Simulation summary

Within PBEsol ΔSCF on r2SCAN+rVV10 geometries, a Si atom (bonded to 3 H and Si, and to O of the surface) of intact adsorbed Si2H6 on bare monoclinic HfO2(-111) (coverage 0.76 per nm²) (remark: not checked against measurements; at best metastable, as a reacted form is lower) is found to have a Si 2p3/2 CLS vs. the Si site with 3 H and one Si as bonded neighbors in gas-phase Si$_{2}$H$_{6}$ of -0.85 eV.

Within r2SCAN ΔSCF on r2SCAN+rVV10 geometries, a Si atom (in C2H7Si; bonded to H and 2 C, and to N of the surface) of reacted SiHMe3 (split into C2H7Si (on N) and CH3 (on Ga)) on pristine GaN(10$\bar{1}$0) (coverage 1.01 per nm²) (remark: not checked against measurements; other products may be lower) is found to have a core-level Si 2p3/2 binding-energy shift (relative to Si bonded to H and 3 C in gaseous SiHMe3) of 0.09 eV, an initial-state part of the Si 2p3/2 shift (relative to Si bonded to H and 3 C in gaseous SiHMe3) of 1.84 eV and a final-state (screening) part of the Si 2p3/2 shift (relative to Si bonded to H and 3 C in gaseous SiHMe3) of -1.75 eV.